DFT results

With LAK with a full core hole on r²SCAN geometries, we obtain for an O atom (neighbours Ga at 1.84 Å (which has 4 O), In at 2.07 Å (5 O), In at 2.17 Å (5 O)) in amorphous InGaZnO4 quenched at 270 K/ps (quenched sample no. 1, free of defects, convolved with a 1 eV broadening function, energies calibrated on the observed peak of ZnO) (remark: not checked against measurements; a learned potential made the glass) an O K-edge XANES peak height (absolute cross section, peak 1 of 4) of 1.07 Mb, a σ_abs at O K-edge peak 2 of 4 of 0.79 Mb, an oxygen K-edge X-ray absorption cross section at peak 3 of 4 of 0.47 Mb and a photoabsorption cross-section σ at O K-edge peak 4 of 4 of 0.50 Mb.